Calculated properties

NaAgInGaTe4 in I-4 was studied in PBEsol, where its density equals 5.170 g/cm³, its mean distance to the nearest neighbour equals 2.717 Å, its lattice constant a equals 6.224 Å, its lattice constant c equals 13.69 Å, its mean distance from In to its 4 nearest neighbours equals 2.816 Å and its mean distance from Ga to its 4 nearest neighbours equals 2.642 Å.